Computed values

trigonal Al$_{2}$GaYN$_{4}$ [P3m1] was studied in DFT-LDA, where its atomic volume equals 12.2 Å3/atom.